First-principles data

When the (10-10) surface of NaBaP (P-62m) (13.6 Å film) is calculated with DFT (r2SCAN), the ionization energy is 2.38 eV.
When a neutral Se antisite on the Cd site (site 2 of 2) in a sheet of Cd2AsPSe6 (30 atoms per supercell) is calculated with DFT-PBEsol (remark: doubtful), the ionization energy is 5.56 eV.
When a thin (11-20)-oriented layer of LiGaTe2 (around 11 Å in thickness, indices relative to the ordered structure's axes) is calculated with optB86b-vdW, the ionization energy is 5.32 eV.
We ran HSE03 on the (100) face of Li3AgCl3Br (I4mm) (12.9 Å thick film) and found that its ionization energy is 6.63 eV.
When the (010) face of monoclinic HfO2 (10.3 Å thick film) is calculated with WC, the ionization energy is 3.62 eV.
We ran PBE+D3 on the (110) surface of RbKCl2 (P4/mmm) (19.7 Å film) and found that its ionization energy is 6.06 eV.
We ran HSE06@PBE on an isolated sheet of ordered InSe0.5S0.5 (P63mc) (3-layer) (remark: doubtful) and found that its ionization energy is 5.87 eV.
We ran r2SCAN+D3(BJ)-ATM on the (010) surface of Sc2AlInN4 (Cm) (6.3 Å film) and found that its ionization energy is 4.26 eV.
When the (100) face of ordered Sn0.5Si0.5O2 (Pmn21) (9.0 Å thick film) is calculated with rev-vdW-DF2, the ionization energy is 6.58 eV.
We ran DFT-PBEsol on the (001) surface of YNbO4 (P2/c) (7.9 Å film) and found that its ionization energy is 7.21 eV.
We ran DFT-PBE on the (110) face of TiSiO4 (I41md) (8.8 Å thick film) and found that its ionization energy is 7.75 eV.
We ran AM05 on a thin (111)-oriented layer of Mg2Si (thickness ~15 Å, Be replacing the outermost Mg atoms) and found that its ionization energy is 4.71 eV.
We ran DFT (LDA) on the (0001) face of β-Si3N4 (7.3 Å thick film) and found that its ionization energy is 6.07 eV.
When a thin (100)-oriented layer of SnO2 (film thickness ~7 Å) is calculated with PBE0@PBE, the ionization energy is 9.61 eV.
When the (11-20) surface of InAl2N3 (P3m1) (6.5 Å film) is calculated with DFT-PBE, the ionization energy is 5.33 eV.
We ran DFT-PBEsol on the (100) face of Mg3Zn2HgO6 (C2) (9.8 Å thick film) and found that its ionization energy is 5.90 eV.
When a sheet of Sb2S3 (R-3m) (3 layers) is calculated with PBE+D3(BJ), the ionization energy is 5.51 eV.
We ran DFT-PBEsol on the (11-20) face of ordered In0.4Al0.6P0.4As0.6 (R3m) (4.1 Å thick film) and found that its ionization energy is 5.58 eV.
When the (11-20) surface of SiPb (P63mc) (8.8 Å film) is calculated with DFT-PBE, the ionization energy is 4.60 eV.
We ran optB86b-vdW on a sheet of ZrSnS4 (P2/m) (2 layers) and found that its ionization energy is 6.67 eV.
We ran hybrid DFT (HSE06) on the (11-20) surface of Li2Zn2PAs (R3m) (6.2 Å film) and found that its ionization energy is 4.64 eV.
We ran DFT-PBEsol on the (11-20) face of ordered Ga0.5Al0.5Bi (P3m1) (8.9 Å thick film) and found that its ionization energy is 4.49 eV.
When the (11-20) surface of SnGe2 (P3m1) (8.5 Å film, hydrogen-capped) is calculated with DFT-PBEsol, the ionization energy is 4.45 eV.
We ran DFT-PBE on the (100) face of ordered Ge0.5Si0.5O2 (P-421m) (4.4 Å thick film) and found that its ionization energy is 7.85 eV.